DFT results

crystal, symmetry, case, functional, remark, ideal strength in uniaxial strain (first peak of the true stress) [GPa], engineering tensile strain at the peak stress [%], ratio of the ideal strength to the longitudinal modulus
WC, #187, "WC-type, uniaxial strain perpendicular to (0001), lateral lattice parameters fixed", r2SCAN, not checked against measurements; in r2SCAN an instability sets in before the peak, 112.0, 27, 0.112